First-principles data

We ran r2SCAN+D3(BJ) on SrPtH4 (#71) and found that its calculated band gap is 1.96 eV.